First-principles data

HfZrPt₂Pd₄ (P4/mmm)
functional: DFT (r2SCAN)
a: 5.626 Å
lattice parameter c: 4.037 Å
ρ_calc: 14.11 g/cm³
average nearest-neighbour interatomic distance: 2.807 Å
min. Pt–1NN distance: 2.813 Å
d_max from Pt to its first coordination shell: 2.834 Å

Cu₂TiSe₂Te (Imm2), -3% biaxial strain in the (001) plane
functional: DFT (PBEsol)
remark: doubtful: the gap is so narrow that the bands may be crossed or inverted
computed band gap: 0.06 eV

ZrTa₂Fe₃ (P4/mmm), spins alternating (100) planes
functional: DFT (PBEsol)
density of states N(E) averaged over approximately E_F ± 0.4 eV: 0.887 states/eV per atom
largest single-site spin moment (m_max): 0.911 μB
E − E_FM (reference started ferromagnetic): 9.60 meV per Fe atom

Sc4PtCo2Ga (R-3m)
functional: DFT (LDA)
remark: doubtful: it includes the strain energy of another functional's geometry
heat of formation: -0.63 eV per atom

Pb₂CdHgSe₄ (P3m1)
functional: DFT (PBEsol)
harmonic mean of the directional hole effective masses: 0.612 m0

CoNi₃Al₄ (Pmmm), -1% biaxial strain in the (100) plane
functional: DFT (PBEsol)
density of states N(E) averaged over approximately E_F ± 0.2 eV: 0.521 states/eV per atom
strain energy: 1.176 meV/atom
mean in-plane normal stress in the tension-positive convention: -1.469 GPa

RhB₂ (Pmmn)
functional: vdW-DF-cx
remark: doubtful: it includes the strain energy of another functional's geometry
heat of formation: -0.11 eV per atom

TaMoCN (P3m1)
functional: r²SCAN+rVV10
density of states N(E) averaged over approximately E_F ± 0.2 eV: 0.260 states/eV per atom

SrPd5 (F-43m)
functional: hybrid DFT (HSE06)
density of states N(E) averaged over approximately E_F ± 0.2 eV: 0.580 states/eV per atom

ScGeBiTe₄, isolated sheet
functional: WC
remark: doubtful
IP: 5.76 eV

Ti₄Se₆TeS (P1), on the lattice of Mo4Se6TeS
functional: r²SCAN+D3(BJ)
average nearest-neighbour interatomic distance: 2.454 Å
mean distance between the titanium site and the 8 closest atoms: 2.718 Å

WMo2Al8 (C2/m)
functional: PET-MAD-S 1.6 (machine-learned potential)
remark: without LO-TO splitting
maximum zone-center phonon frequency (no LO-TO splitting): 406 cm⁻¹

Mn₂NiGa₃ (P4/mmm)
functional: MACE-MPA-0 (machine-learned potential)
remark: without LO-TO splitting
maximum zone-center phonon frequency (no LO-TO splitting): 201 cm⁻¹

MnCo₄Ge₆ (I4̄2m)
functional: DFT (PBEsol)
remark: without LO-TO splitting
maximum zone-center phonon frequency (no LO-TO splitting): 351 cm⁻¹

Ir₅CoAl₄ (P4/mmm)
functional: DFT (LDA)
computed band gap: 0.00 eV

CdHfN₂ (P3m1)
functional: r²SCAN+D3(BJ)-ATM
remark: without LO-TO splitting
maximum zone-center phonon frequency (no LO-TO splitting): 672 cm⁻¹